First-principles data

formula; symmetry; system; theory; N(E) within ~0.4 eV of EF [states/eV per atom]
PtMoO₄; P2/c; using the NiMoO₄ cell parameters; DFT-LDA; 0.271